formula, space group, system, functional, result
orthorhombic CaPdCu, Pnma, (2 0 1) slab, r2SCAN, surface energy 1.1 J/m²
tetragonal Y5CuTe4, I4/m, (0 0 1) slab, r²SCAN+rVV10, surface energy 0.7 J/m²
α-boron suboxide, -, -, r2SCAN, magnetic moment 0.0 μB per atom
monoclinic La4CoCu3, Pm, (1 0 2) slab, r²SCAN+rVV10, surface energy 1.0 J/m²